Simulation summary

crystal & symmetry & system & theory & remark & result \\
\hline
VN & P-6m2 & vacancy-mediated sodium diffusion, replacing vanadium, with a vanadium-site vacancy as its partner & PBEsol on r²SCAN geometries & not checked against measurements; a structure wasn't relaxed in its final electronic state; activation energies built on it missed their lab check & activation energy for migration within the (001) plane 2.74 eV; upper bound on the 3D migration barrier 3.11 eV; highest saddle-point energy for solute jumps, relative to the most stable solute–vacancy pair 0.53 eV \\
hydroxylated α-Al2O3(0001), with 15.3 bridging OH per nm² & - & N atom (in a molecule with no bond to the surface; bonded to C and Mo; one of 2 alike) of intact adsorbed Mo(NtBu)2(NMe2)2, coverage 0.73 per nm² & PBEsol ΔSCF on r²SCAN+rVV10 geometries & its lab check passed, but had no case like this & BE(N 1s) relative to E_vac of the surface prior to adsorption (single-line experimental calibration) 401.63 eV \\
Ga2O3 in the amorphous state & - & O atom (neighbours Ga at 1.83 Å (which has 5 O), Ga at 1.92 Å (5 O), Ga at 1.93 Å (5 O); 2.35 Å from the defect) at interstitial H (charge -1; as H on metal; nearest metals Ga at 1.6 Å, Ga at 2.0 Å, Ga at 2.7 Å, Ga at 2.9 Å and Ga at 2.9 Å) & r²SCAN ΔSCF & not checked against measurements; a learned potential made the glass; usually not the lowest form at this charge; without the cell's charged background, about 0.2 eV higher per unit of positive charge & ΔBE(O 1s) relative to the O mean in the defect-free film -0.72 eV \\
F-modified Mo(110) (21.5 F nm⁻² added to the bare surface) & - & recoil ejection of F from the surface, fluorine at the very top of the slab, attached through 1 F–Mo bond, recoiling perpendicularly outward, 0 K, 0.84 nm² cell & DFT (r2SCAN) & this method missed its lab check on differences between elements' cohesive energies & neutral F removal energy at frozen geometry 5.26 eV \\
monoclinic HfO2 & - & carbon–silicon complex (C(O)–Si(Hf)), on O bonded to 4 Hf at 2.20 Å on average, magnetization 1 μB per cell at charge +1 and 0 μB per cell at charge 0 & DFT (r2SCAN) & it has rearranged away from the named sites; one charge is never the lowest (negative U) & total mass-weighted distortion ΔQ (+1/0) 2.73 amu^½ Å; largest single-atom relaxation between charge states +1 and 0 0.16 Å \\
aluminum at the coincidence-lattice interface between the (111) face of Rh and the (001) face of TiN & - & Rh replaced by a solute atom 3.3 Å from the interface, coverage one solute per 1.00 nm², 16 and 11 surface cells matched, relative rotation 4.3°, TiN strained 2.4% and -0.8% & DFT (r2SCAN) & not checked against measurements; an idealized interface, with no sites tried inside the TiN & E_seg relative to a substitutional site in bulk Rh (negative if bound) -0.14 eV \\
amorphous In-Ga oxide (In:Ga = 1:2) & - & O atom (bonded to 1 In and 2 Ga; 3.45 Å from the defect) at interstitial H (charge -1; as a hydroxyl; nearest metals Ga at 2.4 Å, Ga at 2.5 Å, Ga at 2.6 Å, Ga at 2.6 Å and In at 2.8 Å) & DFT (r2SCAN) & such values missed their lab check; a learned potential made the glass; metals trap two of the electrons, and in HSE06 such forms are almost never as stable as charge +1; includes a lasting rearrangement of the glass & ¹⁷O C_Q 4.57 MHz; quadrupole asymmetry parameter η 0.54 \\
Rh(111) + 5.4 I/nm² (adsorbed on the bare surface) & - & removal of one surface atom as RhI3(g), 0.75 nm² supercell & r²SCAN+rVV10 & not checked against measurements; an upper bound; r2SCAN+rVV10's magnetism here may be an artefact & removal energy at the easiest site found, with any ligands taken from the surface 9.64 eV \\
Si(111), with one Cl on each top Si atom & - & etch step Cl(g) → Cl (on the site's own Si), with the surface's Si-Si and Si-Si (the named bond) parted, and Si-Cl formed (the first reaction of Cl• near the Si-Si back bond of (*Si)2SiCl2; once the site has reacted with 1 Cl2), 1.15 nm² cell & RPBE//r²SCAN+rVV10 & r2SCAN+rVV10 missed its lab check on barriers; an adsorbed atom starts beneath the surface; another bond may react more easily; includes the strain of a crowded layer; semilocal DFT tends to lower or remove radicals' barriers & E_a from the adsorbed state 0.55 eV \\
fully strained Si0.5Ge0.5 on Si(001) & - & Ge atom (bonded to 2 Si at 2.40 Å and 2 Ge at 2.43 to 2.44 Å; 3.9 Å from the defect's centre; 4.9 Å into the Si0.5Ge0.5 from the interface) at a Si vacancy (charge 0; 2.1 Å into the Si0.5Ge0.5 from the interface) in a stack & PBEsol ΔSCF on HSE06 geometries & atoms' shifts narrowly missed their lab check; one small model of the interface & Ge 2p CLS vs. the same atom with the defect absent -0.12 eV; initial-state contribution to the Ge 2p core-level shift relative to the same atom without the defect -0.07 eV; ΔE_B^final(Ge 2p), screening term only, vs. the same atom without the defect -0.05 eV \\
hexagonal La2O3 & - & chromium-for-lanthanum substitution (Cr(La)), charge 0, spin 3/2, about Cs symmetry, nucleus: O with 1 Cr at 1.86 Å and 3 La at 2.37 to 2.39 Å, 1.86 Å from the atom with the most spin & r²SCAN on HSE06 geometries & in a test radical the isotropic part was over 25% off the all-electron value & isotropic ¹⁷O hyperfine constant A_iso -1.04 MHz; ¹⁷O anisotropic hfi parameter (A∥ − a)/2 3.31 MHz \\
wurtzite ZnO & - & chromium-for-zinc substitution (Cr(Zn)), charge +1, spin 3/2, about Cs symmetry, nucleus: Zn with 4 O at 1.95 to 2.05 Å, 3.21 Å from the atom with the most spin & PBEsol on HSE06 geometries & - & eQV_zz/h (⁶⁷Zn) 16.5 MHz; Voronoi spin population of the atom 0.004 electrons \\
Hf0.5Zr0.5O2:Sr (Pca2₁, 3.12% cation-site substitution, 1.56% of O sites vacant for charge balance) & - & (001) film with ε_xx = ε_yy = +2% in the film plane, one Zr16Hf15SrO63 SQS supercell, homogeneous reversal, former spacer layers carrying the polarization afterwards and former polar layers acting as spacers & HSE06 on r²SCAN+rVV10 geometries & - & calculated electronic band gap (at the transition state) 5.14 eV \\
TaN & P-62m & silicon impurity atoms dissolved, element-rich limits at μ_i = μ_i(pure element) or where a vacancy formation energy reaches zero, other compounds neglected & RPBE on r²SCAN geometries & not checked against measurements; may not be converged with the cell's size; this route is in doubt & equilibrium interstitial diffusion activation energy Q in the Ta-rich limit, measured from its lowest-energy site 6.80 eV; equilibrium interstitial diffusion activation energy Q in the N-rich limit, measured from its lowest-energy site 8.77 eV \\
zircon-type HfSiO4 & - & vanadium-for-hafnium substitution, N↑ − N↓ equivalent to 2 μB at q = -1 and 3 μB at q = -2 & hybrid DFT (HSE06) & such values missed their lab check & PL FWHM (0 K, hole capture, initial charge -2) 0.53 eV \\
CH2 on Te's site in free-standing monolayer 2H-MoTe2 & - & - & hybrid DFT (HSE06) & - & favored charge state with the Fermi energy at the gap centre 0.00 e; maximum stable charge state 0.00 e; smallest stable q (signed) -1 e \\
BAs (F-43m) at 3.12% Sn occupancy of the B site (1.1×10²¹ Sn atoms per cm³) & - & regularly spaced neutral dopants, constrained to the pristine r2SCAN cell, no SO coupling & DFT (r2SCAN) & not checked against measurements & shift of the valence band maximum on doping, referenced to the host atomic cores 0.002 eV; unfolded spectral weight of the valence band maximum 96 %; VBM weight on Sn 3.0 %; change in CBM energy due to doping, with the host atom cores as reference -0.110 eV; unfolded spectral weight of the conduction band minimum 97 %; Sn character of the CBM 4.9 % \\
InSb (F-43m) at a substitutional Ge doping level of 4.5×10²⁰ cm⁻³ (In-site dopant fraction x = 3.12%) & - & periodic dopant array, charge state q = 0, cell fixed to the undoped r2SCAN+rVV10 lattice, no SOC & TASK on r²SCAN geometries & not checked against measurements; the sampled k-points may miss some valleys & E_F relative to the CB edge (undoped host, equal number of excess electrons, jellium countercharge) 0.991 eV \\
amorphous indium gallium oxide with an atomic In:Ga ratio of 1:5 & - & O atom (neighbours Ga at 1.84 Å (which has 4 O), Ga at 1.88 Å (4 O), In at 2.26 Å (6 O); 3.8 Å from the defect) at an O vacancy holding one H (charge +1; as H on metal; the missing O was bonded to 3 Ga; nearest metals Ga at 1.5 Å, Ga at 1.9 Å, Ga at 3.4 Å, Ga at 3.6 Å and Ga at 3.6 Å) & LAK ΔSCF on r²SCAN geometries & not checked against measurements; a learned potential made the glass; includes a lasting rearrangement of the glass; without the cell's charged background, about 0.2 eV higher per unit of positive charge & ΔBE(O 1s) relative to the O mean in the defect-free film 0.29 eV \\
IrSi & Pnma & beryllium-for-iridium substitution (Be(Ir)) & DFT (r2SCAN) & not checked against measurements & dissolution energy of Be with elemental bulk Be and Ir as reference states 1.09 eV \\
amorphous In-Ga-Zn oxide (In:Ga:Zn = 5:1:6) & - & O atom (bonded to 1 In and 3 Zn; 2.91 Å from the defect) at an O vacancy holding one H (charge -1; as H on metal; the missing O was bonded to 1 In and 2 Zn; nearest metals Zn at 1.9 Å, Zn at 2.0 Å, In at 2.4 Å, In at 2.7 Å and Zn at 2.8 Å) & DFT (r2SCAN) & such values missed their lab check; a learned potential made the glass; metals trap two of the electrons, and in HSE06 such forms are almost never as stable as charge +1 & ¹⁷O C_Q 1.09 MHz; quadrupole asymmetry parameter η 0.87 \\
reaction RuO(cymene)* → RuO* + cymene* on Ru(10-15) & - & cymene: p-cymene & rev-vdW-DF2 & - & transition-state Ru–C bond length for the bond being broken 3.31 Å; ν_imag of the transition state (magnitude, slab frozen) 14 1/cm; ZPE correction to the forward barrier 0.03 eV \\
NbAl3 & I4/mmm & D0₂₂ structure, uniaxial compression along [100], other stresses relaxed & DFT (r2SCAN) & - & bond distance r_Nb–Al (bond stretched most by the load, compressive strain 10%) 2.978 Å \\
gas-phase proton-transfer reaction GeCl2(OH)2 + H2O → GeCl(OH)3 + HCl & - & - & CCSD(T)//ωB97X-D3(BJ) & the same calculation in ωB97M-V missed its lab check on activation energies; part of the path wasn't followed, so the barrier may be higher; its basis overbinds saddles with such heavy atoms, so the barrier is probably too low & enthalpy of activation at 298 K (singlet pathway, from separated reactants) 51.4 kJ/mol \\
Zn2SnO4 (P4122) with Si on 12.5% of the Zn sites (3.1×10²¹ cm⁻³) & - & periodic array of neutral dopants, site beside 4 O, at the undoped r2SCAN lattice, site symmetry 1, no spin-orbit coupling & HSE06 on r²SCAN geometries & not checked against measurements; the host is distorted throughout the cell & calculated HOMO–LUMO gap of the doped supercell over the sampled k-points 1.258 eV \\
In2O3 in the amorphous state & - & In atom (bonded to 5 O at 2.03 to 2.37 Å), pristine, quenched model 6 & HSE06 on r²SCAN geometries & such values missed their lab check, which had only other elements; a learned potential made the glass & ¹¹⁵In quadrupolar coupling constant C_Q -368 MHz \\
low-cristobalite SiO2(101) (single-silanol coverage: 4.9 nm⁻²) & - & band of the C-C stretch of CH bonded to two C and Hf (the higher in wavenumber of 2 such; 2 modes per cell) at the reacting site after the step O-Hf(C5H5)(NMe2)(OH)* + H2O → O-Hf(C5H5)(OH)2* + HNMe2 (earlier: HfCp(NMe2)3 binds at O-H and loses NMe2 as HNMe2, then H2O replaces the grafted group's NMe2 with OH, releasing HNMe2), 1.6 nm² surface cell & DFT (PBEsol) & the product may have lower forms & mean bond length ⟨r⟩ of the stretching bonds 1.419 Å \\
isolated slab with 6 metal-atom layers built from bulk ferroelectric Pca21 Hf0.5Zr0.5O2 in the (100) orientation & - & polar axis ∥ c, Hf–Zr alternating planes, 1×2 cell, bare, 2 Ga on Hf and 1 V_O per 51 Å² cell, dopants at the outermost cation layer of the lower-vacuum-level face (as found before doping) & r²SCAN on r²SCAN+rVV10 geometries & the same calculation in r2SCAN+rVV10 missed its lab check; the doped film is only metastable; the doped film is only metastable with the dopants in the middle & segregation energy of Ga from the film's middle, negative if favorable -1.270 eV per Ga \\
bond scission of adsorbed SiI3CH3 that gives CH3* and SiI3* on the Si-terminated (110) surface of Mo5Si3 & - & - & harmonic transition-state theory on RPBE//rev-vdW-DF2 & only an estimate, as no saddle converged & log10 of the reverse rate constant in s⁻¹ at 300 °C, per site at unit coverages 3.4; reactive sticking coefficient at 300 °C (log10) -16.1 \\
SiHCl2–H bond-breaking step SiH2Cl2* → SiHCl2* + H* on Si-terminated NbSi2(10-12) with 3.9 N(CH3)2 nm⁻² preadsorbed & - & supercell area of 1.53 nm² & harmonic transition-state theory on RPBE//rev-vdW-DF2 & the surface itself rearranges; the layer rearranges into a higher form than its reference, and a lower one may exist; getting through the layer probably has a higher barrier & log10 of the reverse rate constant in s⁻¹ at 300 °C, per site at unit coverages 12.6; log10 γ (reaction probability per gas-phase collision with the surface, no blocking by the layer, 300 °C) -15.0 \\
polar orthorhombic (Pca21) ZrO2 with Mg on 6.25% of the cation sites and Mo on 6.25% of the cation sites & - & stress-free, one quasi-random Zr28Mg2Mo2O64 cell & r²SCAN+rVV10 & not checked against measurements & a-axis length 5.264 Å; b-axis lattice constant 5.035 Å; unit-cell parameter c 5.069 Å \\
amorphous indium zinc oxide with an atomic In:Zn ratio of 1:2 & - & Zn atom (bonded to 4 O; 3.51 Å from the defect) at an O vacancy (charge 0; the missing O was bonded to 2 In and 2 Zn; nearest metals Zn at 2.1 Å, Zn at 2.2 Å, In at 2.3 Å, In at 2.6 Å and Zn at 3.3 Å) & DFT (r2SCAN) & not checked against measurements; a learned potential made the glass; with the core hole its sign may differ & initial-state Zn 1s core-level binding energy shift relative to the Zn average in the defect-free film -0.11 eV; initial-state zinc 1s core-electron binding energy minus that of the same atom without the defect -0.01 eV \\